* tetragonal Hf5Mn4Ga (P4/mmm): DFT-HSE06 theoretical electronic band gap 0.00 eV